| Crystal | System | Theory | Remark | Result |
|---|---|---|---|---|
| low-density a-InGaZnO<sub>4</sub> (ρ = 4.75 g/cm³) | In atom (neighbours O at 2.09, 2.10, 2.12 and 2.40 Å; nearest metal Ga at 3.17 Å; 2.31 Å from the defect) with the most spin in its sphere at an O vacancy (charge +1; the missing O was bonded to 3 In; nearest metals In at 2.2 Å, In at 2.3 Å, In at 3.0 Å, Zn at 3.2 Å and In at 3.7 Å) | HSE06 on r2SCAN geometries | a learned potential made the glass; this form is never the stable one in HSE06 | s-orbital spin population in the atom's PAW sphere 0.076 electrons; spin-up minus spin-down p occupancy of the atom's PAW sphere 0.031 electrons; local d spin magnetization in the PAW sphere 0.008 electrons |
| gaseous MoCpH2⁺ | triplet, rearranged, cation of: (cyclopentadienyl)dihydridomolybdenum | ωB97X-D3(BJ) | - | minimum interatomic separation between Mo and C 2.237 Å; minimum interatomic separation between Mo and H 1.835 Å |